{"compound": "amorphous In-Zn oxide (In:Zn = 1:2)", "system": "O atom (bonded to 1 In and 3 Zn; 3.47 Å from the defect) at an O vacancy (charge 0; the missing O was bonded to 1 In and 3 Zn; nearest metals Zn at 1.7 Å, Zn at 1.8 Å, In at 2.2 Å, Zn at 2.7 Å and In at 3.0 Å)", "method": "LAK on r2SCAN geometries", "remark": "such values missed their lab check; a learned potential made the glass; it may ionize in a larger cell; includes a lasting rearrangement of the glass", "nuclear quadrupole coupling constant C_Q of ¹⁷O [MHz]": -1.00}
{"compound": "α-cristobalite SiO2(101) with 4.9 F per nm²", "system": "N atom (in C9H17N2Zr; bonded to 2 C and Zr; one of 2 alike) of reacted ZrCp(NMe2)3 (split into C9H17FN2Zr (with F from the slab, with no bond to the surface) and C2H6N (on Si)), coverage 0.61 per nm²", "method": "r2SCAN on r2SCAN+rVV10 geometries", "remark": "other products may be lower", "ground-state q_Bader(N) [e]": -1.31, "net Bader charge of the core-ionized nitrogen atom, core-hole charge included [e]": -1.22, "increase in the adsorbate's Bader electron population with the core hole (an overestimate of the charge transfer)": 0.09, "difference between the highest and lowest initial-state N 1s shifts of like atoms [eV]": 0.25}
{"compound": "SiC", "space_group": "P63mc", "system": "F on C's site at the C core of the Frank partial of vacancy type, 4H polytype, Burgers vector 1/4[0001], line along ⟨11-20⟩, fault plane (0001), lowest core structure found, one defect per 12.3 Å of line", "method": "HSE06 on r2SCAN geometries", "remark": "the same calculation in r2SCAN missed its lab check in Si", "binding energy to the dislocation (positive = attractive) at a Fermi level 0.74 eV above the VBM [eV]": 3.29, "binding energy to the dislocation (positive = attractive) at a Fermi level 2.27 eV above the VBM [eV]": 4.68}
{"compound": "thermal ALD of Mo on Mo(110) from MoCp2Cl2, then AlH3(N(CH3)3)", "system": "doses: 10 Pa for 2 s then 100 Pa for 10 s, with 5 s purges", "method": "a mean-field microkinetic model on optB88-vdW//rev-vdW-DF2 (worse than guessing on published processes)", "remark": "this model missed its lab check; the precursor already loosens a ligand as it lands; the model has no sink for the precursor's carbon, so any that stays limits growth; the cycles deposit an excess of the co-reactant's metal, with solid AlN favoured; the co-reactant alone keeps depositing its own metal", "net Mo GPC at 200 °C [atoms/nm²]": 0.00, "net Mo GPC at 300 °C [atoms/nm²]": 0.00, "net Mo GPC at 400 °C [atoms/nm²]": 0.00}